Simulation summary

Zr-Ir-Pt compound Zr2IrPt5 (space group Pbam, orthorhombic) / DFT-r2SCAN / real part of the dielectric function at 633 nm: 12 / absorptive part ε2 of the complex permittivity for 633 nm light: 26